Calculated properties

Ca2Pr4Zn3 [No. 139] by r²SCAN -> G 21 GPa, Young's modulus E 53 GPa
Ce2Ta3Nb3Se6S6 [No. 189], temperature: 300 by r²SCAN (remark: without scattering by spins) -> r2SCAN Boltzmann-transport lattice thermal conductivity κ_l along the best-conducting direction at 300 K 8.46 W/(m K), isotope-pure κ_ph at T = 300 K, averaged over directions (BTE, r2SCAN) 6.39 W/(m K), κ_ph,a (300 K, r2SCAN BTE) 8.46 W/(m K), lattice thermal conductivity along the b axis at 300 K (BTE, r2SCAN) 8.46 W/(m K), κ_ph ∥ c (300 K, BTE, r2SCAN) 1.93 W/(m K)